Calculated properties

| crystal | space group | system | experiment | functional | remark | result |
|---|---|---|---|---|---|---|
| orthorhombic CuBS2 | Pca21 | wavelength: 343, thickness: 2000, diameter: 80, bias: 5, gap: HSE06, bands: semilocal | - | AMSET (on r2SCAN's bands) | - | mobility of electrons in the photodiode 436.2 cm²/(V s); mobility of holes in the photodiode 185.9 cm²/(V s) |
| tetragonal Pd-Cu compound Pd4Cu5 | I4/mmm | - | - | r²SCAN | - | calculated band gap 0.00 eV |
| triclinic Al2Ge4O11 | P-1 | - | - | r2SCAN+D4 | - | shear modulus 35 GPa; Young's modulus 86 GPa |
| YInSn2 | P4/mmm | (221) surface | - | GGA-PBEsol | - | work function 3.88 eV |
| trigonal scandium magnesium oxide Sc9Mg3O2 | P-3m1 | - | - | phonons alone in r2SCAN, at 300 K | - | mean free path of electrons at 300 K in r2SCAN, with any correction for spin-orbit coupling 3.3 nm; phonon-limited resistivity at 300 K in r2SCAN, with any correction for spin-orbit coupling 81.99 μΩ cm |
| hexagonal vanadium molybdenum nitride V3MoN4 | P-6m2 | - | - | isotropic Eliashberg theory in r2SCAN | - | superconducting temperature by isotropic Eliashberg theory in r2SCAN 0.0 K |
| orthorhombic lanthanum rhodium oxide LaRhO3 | Pnma | - | band gap 1.35 eV | r²SCAN | - | calculated band gap 0.83 eV |
| rhombohedral Ag-Sn compound Ag4Sn3 | R-3m | - | - | GGA-PBEsol | - | bulk modulus 80 GPa |
| monoclinic beryllium titanium oxide BeTi4O9 | C2/c | - | - | r²SCAN | - | volume 10.1 Å³ per atom |
| monoclinic Li3Ta3W2Fe5Ge5 | C2 | - | - | r2SCAN+rVV10 | - | formation energy -0.12 eV per atom |
| rhombohedral MgMn(BO3)2 | R-3 | temperature: 300 | - | Boltzmann equation in r2SCAN+U | - | mean width of the phonons, as a share of their frequency, at 300 K by the Boltzmann equation in r2SCAN+U 0.66 %; share of the lattice thermal conductivity that is tunnelling between modes at 300 K by the Boltzmann equation in r2SCAN+U 1.27 % |
| GaAl3N4 | P-4m2 | temperature: 300, grain: 20 | - | Boltzmann equation in PET-MAD, on a structure that the potential relaxed and DFT didn't | - | share of the lattice thermal conductivity that is tunnelling between modes at 300 K by the Boltzmann equation in a learned potential 0.00 %; share of the heat-carrying phonons' scattering that is by four-phonon collisions at 300 K by the Boltzmann equation in a learned potential 2.0 %; free path beyond which half of the heat is carried at 300 K by the Boltzmann equation in a learned potential 164.9 nm; lattice thermal conductivity along a at 300 K by the Boltzmann equation in a learned potential 144.72 W/(m K); lattice thermal conductivity along b at 300 K by the Boltzmann equation in a learned potential 144.72 W/(m K); lattice thermal conductivity along c at 300 K by the Boltzmann equation in a learned potential 77.44 W/(m K) |
| rhombohedral Pb2TeI2 | R-3m | - | - | r2SCAN+rVV10 | - | density 6.76 g/cm³; energy above competing phases 8 meV/atom; cohesive energy 2.95 eV/atom |
| full-Heusler Fe2TaAl | - | temperature: 600, bands: hse06, doping: 21 | - | Boltzmann transport at a constant relaxation time (r2SCAN's bands fitted to HSE06's, with spin-orbit coupling) | - | Seebeck coefficient with 10²¹ holes per cm³ at 600 K from the bands alone 91 μV/K; conductivity mass with 10²¹ holes per cm³ at 600 K 0.62 mₑ; complexity factor with 10²¹ holes per cm³ at 600 K 4.2; peak power factor with holes at 600 K for 10 fs 36.6 μW/(cm K²); peak power factor with holes at 600 K for 10 fs along the best axis 36.6 μW/(cm K²); ratio of the best axis's peak power factor with holes at 600 K to the worst axis's at that doping 1.0 |
| monoclinic strontium lanthanum niobium oxide Sr2La3Nb3O14 | C2 | - | - | HSE | - | calculated band gap 4.64 eV |
| tetragonal Be2SiO4 | I-42d | temperature: 300, mass of: Be, mass: 24.3 | - | Boltzmann equation in r2SCAN, with Be's mass set to 24.3 | - | share of the lattice thermal conductivity that is tunnelling between modes at 300 K by the Boltzmann equation in r2SCAN, with one element's mass changed 1.46 %; share of the heat-carrying phonons' scattering that is by four-phonon collisions at 300 K by the Boltzmann equation in r2SCAN, with one element's mass changed 2.1 %; free path beyond which half of the heat is carried at 300 K by the Boltzmann equation in r2SCAN, with one element's mass changed 98.5 nm; lattice thermal conductivity along a at 300 K by the Boltzmann equation in r2SCAN, with one element's mass changed 54.86 W/(m K); lattice thermal conductivity along b at 300 K by the Boltzmann equation in r2SCAN, with one element's mass changed 54.86 W/(m K); lattice thermal conductivity along c at 300 K by the Boltzmann equation in r2SCAN, with one element's mass changed 52.17 W/(m K) |
| GdBiFe2O6 | Pmc21 | gap: HSE06, wavelength: 589, thickness: 500 | - | r2SCAN with independent particles and HSE06's gap, at 589 nm | - | refractive index at 589 nm, if that lies below the direct gap 2.53; birefringence at 589 nm, if that lies below the direct gap 0.026 |
| tetragonal ordered In0.5Al0.5P | I-42d | temperature: 300 | - | derived from AMSET without the carriers' screening of phonons (r2SCAN's bands fitted to HSE06's, with spin-orbit coupling), and from the phonons' Boltzmann equation (r2SCAN+rVV10) | - | peak figure of merit with electrons at 300 K for the calculated lattice 0.01 |
| tetragonal Sc2AsSe | P4/mmm | - | - | r²SCAN | - | spin polarisation of the current, negative for the minority spin 0.00 %; lowest plasma frequency of any direction 4.57 eV; highest plasma frequency of any direction 4.75 eV; resistivity times mean free path 15.5 10⁻¹⁶ Ω m²; resistivity times mean free path, along the best axis 15.3 10⁻¹⁶ Ω m²; resistivity times mean free path, along the worst axis 15.6 10⁻¹⁶ Ω m² |
| brookite TiO2 | Pbca | - | TiO2 (rutile, P42/mnm): bulk modulus 222 GPa (298 K) | r²SCAN | - | bulk modulus 216 GPa |
| triclinic tin tungsten molybdenum oxide SnWMo2O8 | P-1 | - | - | Boltzmann equation in the hybrid HSE06 | without scattering by spins | ratio of the best direction's lattice thermal conductivity to the worst's at 300 K by the Boltzmann equation in HSE06 1.37; lattice thermal conductivity in its worst direction at 300 K by the Boltzmann equation in HSE06 17.63 W/(m K); mean lattice thermal conductivity in HSE06 at 300 K 21.0 W/(m K) |
| orthorhombic Na-Al-Sn compound NaAlSn5 | Cmc21 | - | - | r2SCAN+rVV10 | - | formation energy -0.06 eV per atom |
| Ruddlesden-Popper Sr2TiO4 | - | - | - | G0W0 from r2SCAN | or more | electron mass by G0W0, in the heaviest direction 50 mₑ |
| BaKrF8 | P422 | - | - | r2SCAN+rVV10 | - | magnetic moment 0.00 μB per atom |